We ran r2SCAN+rVV10 on a C atom (in C4H12N2Zr; bonded to 3 H and N; one of 4 alike) of the adsorbed product of the step O-H* + O-Zr(NMe2)3* → (O)2Zr(NMe2)2* + HNMe2 (earlier: Zr(NMe2)4 binds at O-H and loses NMe2 as HNMe2) on HfO2(-111) (monoclinic, hydroxylated, 2.3 terminal OH nm⁻² + 2.3 bridging OH nm⁻²) (θ = 0.76 nm⁻²) (remark: the product may have lower forms) and found that its minimum bond distance r_min(C–H) is 1.09 Å, its longest C–H bond length is 1.10 Å, its d(C–N) is 1.45 Å and its height relative to the topmost heavy atom of the surface before adsorption is 2.4 Å.

We ran r2SCAN+rVV10 on a C atom (bonded to 2 H and C, and to 2 Ru of the surface) of intact adsorbed C2H2 on H-covered Ru(0001) (θ = 1 ML, fcc sites) (θ = 0.99 nm⁻²) (remark: at best metastable, as a reacted form is lower; a bond of the surface opens) and found that its minimum bond distance r_min(C–H) is 1.09 Å, its longest C–H bond length is 1.11 Å, its C–C bond length is 1.39 Å, its length of the shortest bond from carbon to surface ruthenium is 2.27 Å, its longest C–Ru bond length to the surface is 2.57 Å and its height relative to the topmost heavy atom of the surface before adsorption is 2.1 Å.

When a C atom (in C7H10NZr; bonded to 3 H and N) of the adsorbed product of the step O-Zr(C5H5)(NMe2)2* → O-Zr(C5H5)(NMeCH2)* + HNMe2 (earlier: ZrCp(NMe2)3 binds at O-H and loses NMe2 as HNMe2) on hydroxylated m-ZrO2(-111) slab with 4.5 bridge-bonded OH per nm² of surface (θ = 0.75 nm⁻²) is calculated with r2SCAN+rVV10 (remark: the product may have lower forms), the minimum bond distance r_min(C–H) is 1.09 Å, the longest C–H bond length is 1.10 Å, the d(C–N) is 1.46 Å and the height relative to the topmost heavy atom of the surface before adsorption is 1.9 Å.

We ran r2SCAN+rVV10 on a C atom (bonded to 3 H and Al; one of 2 alike) of intact adsorbed AlHMe2 on trimethylsilylated α-cristobalite SiO2(101) (2.4 OSiMe3/nm², 2.4 OH/nm²) (θ = 0.61 nm⁻²) (remark: one of several forms of this termination) and found that its minimum bond distance r_min(C–H) is 1.09 Å, its longest C–H bond length is 1.10 Å, its d(C–Al) is 1.97 Å and its height relative to the topmost heavy atom of the surface before adsorption is -0.7 Å.